Calculated properties

Within r2SCAN+rVV10, a Pca2_1 HfO2 (011) slab in vacuum (8 cation layers) (polar axis ∥ c, bare, relaxed in-plane cell, as-cut areas, +/− faces defined by as-cut P) (remark: not checked against measurements; the film left that phase as it relaxed, and what it became depends on the search; rough) is found to have a singlet-to-triplet excitation energy of 5.1 eV.